Computed values

PET-OMat-S (machine-learned potential) run on PbGeS2 [P4/mmm] finished: energy of formation = -0.30 eV/atom